Simulation summary

Crystal; Symmetry; System; Functional; Bader charge of the Ti atom (defect charge +4) [e]; Bader charge of the Ti atom (defect charge +3) [e]; Bader charge of the Ti atom (defect charge +2) [e]; Bader charge of the Ti atom (defect charge +1) [e]
cubic MgSe8Zn7; F-43m, #216; Ti in an interstitial position (Ti_i), ordered phase of the alloy; r2SCAN; 1.65; 1.51; 1.35; 1.09